DFT results

Formula & Symmetry & System & Theory & Result \\
\hline
zinc tungsten molybdenum nitride Zn2WMoN4 & P-6m2, No. 187 & (11-20) surface, film 5.8 angstroms in thickness & rev-vdW-DF2 & work function 4.28 eV \\
hafnium chromium nitride Hf2CrN3 & P-3m1, No. 164 & Fe_Cr center, 1 in every 8 substituted & PBEsol & density of states within about 0.4 eV of the Fermi level 0.271 states/eV per atom; spin polarisation near the Fermi level -33.03 %; net spin moment of the cell 16.88 μB; largest spin moment on one atom 2.930 μB \\
Ir-Co-Al compound Ir2CoAl3 & P4/mmm, No. 123 & Co_Ir (q = 0) center, 24-atom supercell, elemental reference states & PBEsol & formation energy 0.76 eV \\
strontium lead sulfide Sr4PbS5 & I4/mmm, No. 139 & (100) surface, film 4.2 angstroms in thickness & HSE06 & ionization potential 5.08 eV \\
strontium cadmium oxide Sr2CdO3 & Immm, No. 71 & - & PBEsol & lowest optical phonon at the zone centre (negative if imaginary) 62.96 cm⁻¹ \\
Na6Ca3Ge3SeBr17 & P1, No. 1 & - & LDA & largest spin moment on one atom 0.288 μB \\
chromium vanadium sulfide CrV2S4 & P-1, No. 2 & Co_V center, 1 in every 8 substituted & PBEsol & density of states within about 0.4 eV of the Fermi level 0.613 states/eV per atom; spin polarisation near the Fermi level -1.94 %; net spin moment of the cell 1.905 μB; largest spin moment on one atom 2.257 μB \\
palladium zirconium silicide Pd2ZrSi2 & I4/mmm, No. 139 & - & HSE06 & bulk modulus 174 GPa \\